First-principles data

Al4N3P (Pm), (001) biaxial strain, ε = -1.5%
functional: GGA-PBEsol
volume: 12.3 Å³/atom

Mn4Fe2GeSi (P-4m2), at 4 GPa
functional: HSE
remark: doubtful: it relaxed to a cell whose proportions differ from the given one's by over 8%
volume: 13.9 Å³/atom

V3S2 (I4/mmm)
functional: rVV10
volume: 15.2 Å³/atom

Mg2Cd2S3Te (Cmmm)
functional: GGA-PBEsol
volume: 20.7 Å³/atom